formula, system, functional, remark, "χ (bulk CBM, P⁺ surface) [eV]", "EA (bulk band edge, negative polar face) [eV]"
Pca2_1 Hf0.5Zr0.5O2 (111) slab in vacuum (5 cation layers), "[001] polar axis, layer-by-layer Hf/Zr ordering, peroxide-type O adsorption on both faces (4 added O per face per 45 Å²)", one-shot HSE06 on r2SCAN+rVV10 orbitals and geometries, not checked against measurements; the k-mesh can miss a band edge, 2.47, 3.60